{"formula": "ordered Hf₀.₅Zr₀.₅O₂", "sg": "Pc", "case": "W–vacancy complex (WHf–VZr), polar orthorhombic phase, Hf and Zr in alternate (001) planes, charge -1, spin 1/2, about C1 symmetry, nucleus: Zr with 7 O at 2.00 to 2.29 Å, 2.13 Å from the atom with the most spin", "xc": "r2SCAN on HSE06 geometries", "remark": "this charge is never the stable one; the isotropic part is numerically unsure by about 3 MHz; the isotropic part lacks core polarization; in a test radical the isotropic part was over 25% off the all-electron value", "isotropic ⁹¹Zr HFCC [MHz]": 9.65}
{"formula": "ZrSiO4", "sg": "I41/amd", "case": "F on O's site next to La on Zr's site, charge -1, spin 1/2, about Cs symmetry, nucleus: Zr with 7 O at 2.14 to 2.35 Å and 1 F at 2.38 Å, with the most spin", "xc": "r2SCAN on HSE06 geometries", "remark": "hardly checked against measurements for such a metal; this charge is never the stable one; much of the isotropic part may be the PAW potential's error; the isotropic part is numerically unsure by about 3 MHz; the orbital term is left out, and may be large; the isotropic part lacks core polarization; in a test radical the isotropic part was over 25% off the all-electron value", "isotropic ⁹¹Zr HFCC [MHz]": 180}
{"formula": "monoclinic zirconia", "case": "Ca atom occupying a Zr lattice site (CaZr), charge -1, spin 1/2, about C1 symmetry, nucleus: Zr with 7 O at 2.03 to 2.31 Å, 4.55 Å from the atom with the most spin", "xc": "r2SCAN on HSE06 geometries", "remark": "this charge is never the stable one; the isotropic part is numerically unsure by about 3 MHz; the isotropic part lacks core polarization; in a test radical the isotropic part was over 25% off the all-electron value", "isotropic ⁹¹Zr HFCC [MHz]": -0.30}